{"formula": "BaCs₂O₆P₂", "sg": "R3̄m", "xc": "DFT-r2SCAN", "hole mass (in the ab plane) [m_e]": 2.5, "hole mass (along c) [m_e]": 1.6}
{"formula": "Al₈C₇Zr", "sg": "R3̄m", "xc": "HSE06 + SOC", "hole mass in the heaviest direction [m_e]": 4.7, "hole density of states mass [m_e]": 2.7, "effective density of valence states at 300 K [per cm³]": 1.1e+20}